Calculated properties

## Cd₃Ni₂Ti (No. 227)
r²SCAN results
ΔE_f: -0.21 eV/atom